scalar-relativistic CCSD(T) run on H + Cs system (two neutral atoms in free space), different orbitals for different spins, lowest state found (remark: unlike r2SCAN's) finished: 2M_S at R = 0.2 Å = 0.00
r²SCAN+rVV10 run on non-crystalline SiO2, one NH3 molecule, static geometry at the minimum-energy site of one simulation cell, centre 2.48 Å from the closest atom of the guest-free glass, closest contact N···Si = 2.02 Å (remark: a learned potential made the glass) finished: highest harmonic vibrational wavenumber of the guest in the rigid glass = 3550 cm^-1, 2nd highest guest harmonic frequency in the frozen-host approximation = 3520 cm^-1, guest harm. vib. freq. (3rd highest, glass fixed) = 3420 cm^-1, harmonic vibrational frequency of the guest's 4th highest mode with the glass atoms frozen = 1630 cm^-1, harmonic vibrational frequency of the guest's 5th highest mode with the glass atoms frozen = 1620 cm^-1, harmonic vibrational frequency of the guest's 6th highest mode with the glass atoms frozen = 1300 cm^-1
PBEsol run on the 180° domain wall on (11-20) in wurtzite AlN, the armchair inversion boundary (remark: not checked against measurements) finished: domain wall energy = 294.1 mJ/m², energy barrier for domain-wall motion by one step, per unit area = 278.5 mJ/m², domain-to-domain polarization change, ΔP = 267.3 μC/cm²
r2SCAN run on amorphous InGaZnO4 quenched at 3 K/ps, O atom (bonded to 2 Ga and 2 Zn; 2.83 Å from the defect) at an O vacancy holding one H (charge +1; as H on metal; the missing O was bonded to 2 In, 1 Ga and 1 Zn; nearest metals In at 2.1 Å, Zn at 2.2 Å, Ga at 2.2 Å, In at 2.8 Å and Ga at 3.3 Å) (remark: such values missed their lab check; a learned potential made the glass; includes a lasting rearrangement of the glass) finished: electric quadrupole coupling constant C_Q of the O-17 nucleus = 2.98 MHz, electric field gradient asymmetry parameter = 0.57
r2SCAN run on orthorhombic CaCd2 (space group Imma, no. 74), lattice parameters a < b < c finished: length of lattice vector a = 4.930 Å, lattice parameter b = 7.567 Å, c = 8.399 Å
r²SCAN+rVV10 run on non-crystalline Ta2O5 with 4.7 surface OH groups per square nanometer, reaction O-H* + RuCpEt(CO)2 → O-RuEt(CO)2* + CpH (RuCpEt(CO)2 = dicarbonyl(cyclopentadienyl)(ethyl)ruthenium), 1.27 nm² supercell (remark: not checked against measurements; one patch of a glass that a learned potential made; the slab has a lower form) finished: reaction energy from the separated reactants to the adsorbed products = -0.26 eV, overall reaction energy, separated reactants to separated products = 0.83 eV, product desorption energy = 1.09 eV
HSE06 run on elemental silicon-I, interstitial silicon next to indium at a substitutional site, charge 0, spin 1/2, about Cs symmetry, nucleus: In with 5 Si at 2.44 to 2.79 Å, part of the defect, 2.52 Å from the atom with the most spin (remark: probably depends on the cell's size; the isotropic part lacks core polarization) finished: ¹¹⁵In isotropic hyperfine constant = 31.7 MHz, ¹¹⁵In dipolar hyperfine coupling T (A∥ = A_iso + 2T) = 17.4 MHz
ωB97M-V/SMD//B3LYP-D4 with no outer waters run on [Si(C2O4)(OH)4]2- (solvent: water), octahedral, singlet, ligand bound by 2 carboxyl O; ligand, in any protonation state: oxalate finished: energy of the highest occupied molecular orbital = -9.755 eV, E_LUMO (possibly a diffuse state) = 0.933 eV, solvation energy from a continuum solvent model = -828.7 kJ/mol, dipole moment in the center-of-mass frame = 5.94 D
HSE06 run on wurtzite AlN with 41.7% Y on the cation sublattice, zero external stress, random alloy modelled by one Al28Y20N48 SQS, no domain walls (remark: the same calculation in r2SCAN+rVV10 missed its lab check) finished: piezoelectric coefficient d33 = 27.0 pm/V, piezoelectric coefficient d31 = -11.6 pm/V, piezoelectric coefficient d15 = -5.1 pm/V, clamped-film piezoelectric coefficient d33,f along c = 12.26 pm/V
r²SCAN+rVV10//rev-vdW-DF2 run on bond scission in CH2NCH* to give CH2* and HCN* on NiSi(010) with a mixed Ni–Si termination (axis convention b < a < c) (remark: the same calculation in rev-vdW-DF2 missed its lab check) finished: transition-state energy relative to the adsorbed reactant = 1.33 eV
r²SCAN+rVV10 run on HfI4 adsorbed on bare monoclinic WO3(001), coverage 0.92 per nm², intact finished: shortest bond from adsorbate I to surface W = 3.21 Å, shortest bond from adsorbate Hf to surface O = 2.09 Å, largest Hf-I bond length change, adsorbed minus free molecule = 0.129 Å
RPBE ΔSCF on r²SCAN+rVV10 geometries run on Mo(110)-(2×1) with 0.5 ML of O in threefold hollow sites, C atom (bonded to H, 2 C and Ru; one of 5 alike) of intact adsorbed RuCpEt(CO)2, 0.89 nm⁻² coverage (remark: not checked against measurements) finished: core-level C 1s binding-energy shift (relative to C bonded to H, 2 C and Ru in gaseous RuCpEt(CO)2, after adding the adsorbate-free surface's work function) = -1.20 eV
HISS run on O vacancy that has trapped two H in amorphous In–Ga–Zn oxide of composition In:Ga:Zn = 1:3:6, site mean (remark: a learned potential made the glass; not checked against measurements) finished: (2+/0) defect level below the bottom of the conduction band = 0.13 eV, energy of the conduction band minimum relative to the (+2/0) transition level, after any downhill hop at each charge = 0.20 eV
B3LYP-D4/C-PCM with no outer waters run on aqueous [RuF(OH)4(H2O)]²⁻, octahedral, doublet finished: Ru-F distance = 2.071 Å, shortest bond distance r(Ru–OH) = 2.012 Å, length of the longest ruthenium–hydroxide bond = 2.059 Å, Ru–O_w bond distance = 2.210 Å
ωB97X-D3(BJ) run on gaseous CrF⁻, quintet, anion of: chromium monofluoride finished: zero-point vibrational energy = 0.033 eV, harmonic wave number ν̃_harm = 540 cm^-1
LAK on r²SCAN geometries run on amorphous multicomponent oxide with In, Ga and Zn cations in a mole ratio of 3:1:2, O atom (bonded to 3 In at 2.10 to 2.24 Å), defect-free, melt-quenched sample 1 (remark: such values missed their lab check; a learned potential made the glass) finished: electric quadrupole coupling constant C_Q of the O-17 nucleus = 4.43 MHz